DFT results

According to r²SCAN, Zn3Pd4Ni [P4/mmm] has a magnetic moment of 0.09 μB/atom.
According to r²SCAN, gadolinium dioxycarbonate [Ama2] has a volume of 12.7 Å³/atom.